Computed values

As1 Ca1 Mg1 P1 Sr1 (Cmc2₁, orthorhombic) by r²SCAN+rVV10 => phonon cut-off frequency ν_max 376 cm⁻¹, highest longitudinal-optic mode frequency at the Brillouin zone centre 376 cm⁻¹, phonon band center 182 cm⁻¹, θD (from mean phonon frequency) 349 K, maximum phonon gap 12 cm⁻¹, zero-point energy (ZPE) 33.8 meV/atom
barium-I by r²SCAN => phonon cut-off frequency ν_max 74 cm⁻¹, phonon band center 50 cm⁻¹, θD (from mean phonon frequency) 96 K, maximum phonon gap 0 cm⁻¹, zero-point energy (ZPE) 9.3 meV/atom, specific heat at constant volume at 298 K 0.181 J/g·K; vs experiment: Debye temperature 110.5 K
O16 P5 V2 (P2/c, monoclinic) by r²SCAN+U (remark: has imaginary modes; may be too low, without LO-TO splitting) => phonon cut-off frequency ν_max 1201 cm⁻¹
As1 Bi1 Cr1 O6 (C2, monoclinic) by r²SCAN+U => phonon cut-off frequency ν_max 736 cm⁻¹, highest longitudinal-optic mode frequency at the Brillouin zone centre 710 cm⁻¹, phonon band center 386 cm⁻¹, θD (from mean phonon frequency) 740 K, maximum phonon gap 0 cm⁻¹, zero-point energy (ZPE) 71.7 meV/atom